First-principles data

When Y2Sc2InN5 [R3m] is calculated with PET-OMAD-S (machine-learned potential), the volume per atom is 13 A^3/atom.